Simulation summary

orthorhombic Zr3GeN (Cmcm, no. 63), spin-orbit: if heavy by phonons alone in r2SCAN, at 300 K → phonon-limited electrical resistivity at room temperature 36.78 μΩ·cm, electron λ_mfp (300 K, r2SCAN, any SOC correction applied) 5.6 nm